DFT results

threefold-coordinated N with a dangling bond (bonded to two Ga and one Al) near Si3N4/Al0.25Ga0.75N interfaces on polar Al0.25Ga0.75N faces, 0.9 Å into the Al0.25Ga0.75N from interface 2, the N face, (000-1), of Al0.25Ga0.75N against Si3N4, total charge +1, reaction: N-H + H on an anion → bare N + H2 by HISS (remark: one path at one site in one model; a lower spin state wasn't relaxed; not checked against measurements) => transition-state energy relative to an isolated neutral dangling bond, gas-phase H2 and a hole at the valence-band maximum of Al0.25Ga0.75N -0.62 eV
AlF3, F knock-on, α-AlF3, 2 Al neighbours, 176-atom supercell at 0 K, PKA ≈3° off a bond axis pointing towards that neighbour, 3° from the closest bond direction, 124° from c, impact parameter 0.1 Å with the Al atom 1.8 Å ahead, single trajectory at E_PKA = 56.3 eV by r2SCAN molecular dynamics (remark: the pseudopotentials are a few % off in the closest collision) => time to peak potential energy 70.7 fs, distance between the recoiling atom and its original site at the time of maximum PE 0.88 Å, Al–Al distance of closest approach in the simulation cell 2.52 Å, minimum Al–F distance reached in the cell 0.96 Å, F–F distance of closest approach in the simulation cell 1.44 Å
initially bare Si0.5Ge0.5(100), with buckled dimers (p(2×2)), after adsorbing 6.5 Cl per nm², reaction 1/2 Cl2(g) → Cl(surface), 1.23 nm² cell by RPBE//r2SCAN+rVV10 (remark: r2SCAN+rVV10 missed its lab check on metals; one random arrangement of the alloy) => mean ΔE_rxn from zero up to this coverage -2.01 eV, coverage-averaged reaction energy, 4.9 nm⁻² → this coverage -1.89 eV
β-Si3N4(0001) terminated with 6.0 NH2 and 6.0 NH groups per nm², reaction N-H* + GeMe4 → N-GeMe3* + CH4 (first ligand exchange), 1.50 nm² surface cell by r2SCAN+rVV10 (remark: this method missed its lab check on barriers) => activation energy from the adsorbed state 2.47 eV, transition-state energy relative to the separated reactants 2.02 eV, activation barrier for the reverse reaction, starting from the adsorbed products 2.76 eV, overall barrier for reaction and desorption, taken as the largest uphill energy difference from any earlier to any later state 2.47 eV
Zn(C2H5)2 adsorbed on Ir(111) precovered with 1.9 hfac per nm², 1.61 nm² cell, hfac: hexafluoroacetylacetonate by optB88-vdW//rev-vdW-DF2 (remark: the same calculation in rev-vdW-DF2 missed its lab check on clean surfaces; an adsorbed state may be short-lived; it may split as it lands; the clean surface's cell may differ in width) => change in adsorbate binding energy from the clean surface (positive = weakened, negative = strengthened) -0.08 eV
amorphous 2:3:1 indium-gallium-zinc oxide, In atom (neighbours O at 2.07, 2.08, 2.11, 2.14 and 2.19 Å; nearest metal Ga at 3.14 Å; 5.97 Å from the defect) at an O vacancy with one H 6.0 Å away (charge 0; as H on metal; the missing O was bonded to 1 In and 2 Ga; the metals nearest to the vacant site are In at 2.0 Å, Zn at 2.2 Å, Ga at 2.5 Å, Ga at 3.0 Å and In at 3.1 Å) by LAK on r2SCAN geometries (remark: a learned potential made the glass; this form is never the stable one in HSE06) => s-projected atomic spin population (PAW sphere) 0.001 electrons, p spin population ρp inside the atom's PAW sphere -0.002 electrons, d-orbital spin population in the atom's PAW sphere -0.001 electrons
SiH3SiHSiH3 adsorbed on Si-terminated NbSi2(10-12) precovered with 3.9 N(CH3)2 per nm², 1.53 nm² cell by rev-vdW-DF2 (remark: the surface itself rearranges; the layer rearranges into a higher form than its reference, and a lower one may exist; an adsorbed state may be short-lived) => net charge of the adsorbed species by Bader analysis -0.65 e, Δφ on adsorption 0.16 eV, highest harmonic vibrational frequency of the adsorbate 2151 cm⁻¹
a Si vacancy near the interface of SiO2 on 4H-SiC(1-100), 2.8 Å into the 4H-SiC from interface 1, at a site bonded to 4 C by hybrid DFT (HSE06) (remark: one site in one model; the defect moves or rebonds away from this site; this method missed its lab check) => A_iso(C-13) at the site of maximum spin density, q = +1 124.7 MHz
interstitial N2 molecule in amorphous In-Ga-Zn oxide (In:Ga:Zn = 5:1:6), at the edge of a void, where it stays intact as N2 at net charge 0, neither N attached to a metal, electron chemical potential at the CBM, N2 gas reservoir by hybrid DFT (HSE06) (remark: a learned potential made the glass; not checked against measurements; without dispersion; one site in one model; includes a lasting rearrangement of the glass) => formation energy of the defect in the 0 charge state 1.33 eV
SiF4 adsorbed on Si-terminated IrSi(011) (axes b < a < c) precovered with 5.1 Cl per nm², 1.57 nm² cell by rev-vdW-DF2 => maximum F-Si bond length within the adsorbate 1.58 Å
Si-Si oxidation in SiF3-SiH3 (Si cluster model) by aqueous H2O2 + HCl, multi-step oxidation pathway, 3 extra explicit waters, 1 mol L⁻¹ pre-associated etchant by PBE0-D3(BJ)/SMD//B3LYP-D4 (remark: this method missed its lab check; in ωB97M-V/SMD it lies below a neighboring minimum, so is no barrier from that side) => ΔG at 25 °C from the separated reactants to the first transition state (Si–O bond formation with hydrogen transfer) 43.7 kJ mol⁻¹
Si–Si bond scission by OH⁻ in water for the silicon model cluster SiH2(SiH3)–SiH3, no further explicit solvent waters, etchant at 1 M, associative pathway by LC-ωPBE-D3(BJ)/SMD//B3LYP-D4 (remark: this method missed its lab check; with so few waters the separated reactants lie too high, so the etchant seems too reactive) => G_rel of the reactant complex (RC) at 25 °C, with the infinitely separated reactants set to zero 16.6 kJ mol⁻¹, ΔG‡(TS1) vs. separated reactants (Si–O formation, 25 °C) 33.7 kJ mol⁻¹, free energy of intermediate 1 (adduct) at 25 °C with respect to the separated reactants -7.4 kJ mol⁻¹, relative Gibbs energy ΔG of INT2 (bond cleaved, incoming group bound to the central atom, 25 °C, separated reactants as zero) -6.8 kJ mol⁻¹, free energy of the H-transfer transition state TS3 relative to the isolated reactants at 25 °C 0.5 kJ mol⁻¹, G(product complex) − G(separated reactants) at 25 °C -77.1 kJ mol⁻¹
a Ga vacancy near the interface of SiO2 on the polar faces of GaN, 3.3 Å into the GaN from interface 1, the Ga face, (0001), of GaN against SiO2, at a site bonded to 4 N by HISS (remark: one site in one model; a metastable level in HSE06; the defect moves or rebonds away from this site; the same calculation in HSE06 missed its lab check) => (+3/0) charge transition level above the VBM of GaN 0.95 eV
alpha-cristobalite SiO2(101) with mixed OSiMe3/OH termination (2.4 and 2.4 groups/nm², respectively), band of the Hf-Cl stretch of Cl bonded to Hf (2 modes per cell) at the reacting site after the step O-H* + HfCl4 → O-HfCl3* + HCl, 1.6 nm² supercell by r2SCAN+rVV10 (remark: not checked against measurements; one of several forms of this termination; the product may have lower forms; less sure, as it couples to atoms that were held) => IR intensity per cell with the field normal to the surface 1.0 km/mol
rhombohedral BaTiO3 in R3m, interstitial Co by DFT (r2SCAN) (remark: this charge state isn't settled) => cobalt Bader net charge at a total defect charge of +4 1.47 e, cobalt Bader net charge at a total defect charge of +3 1.32 e, cobalt Bader net charge at a total defect charge of +2 1.07 e, cobalt Bader net charge at a total defect charge of +1 0.77 e, cobalt Bader net charge at a total defect charge of -1 0.49 e
cubic O3Y2, hafnium replacing yttrium, charge 0, spin 1/2, on the Y site with 6 O at a mean 2.28 Å, about C1 symmetry, nucleus: Y with 6 O at 2.24 to 2.38 Å, 3.82 Å from the atom with the most spin by hybrid DFT (HSE06) (remark: hardly checked against measurements for such a metal; the orbital term is left out, and may be large; the isotropic part lacks core polarization) => ⁸⁹Y principal hyperfine coupling constant (smallest in magnitude) -27.0 MHz, intermediate-magnitude principal value of the ⁸⁹Y hyperfine tensor -28.3 MHz, ⁸⁹Y hyperfine A-tensor eigenvalue of largest magnitude -37.5 MHz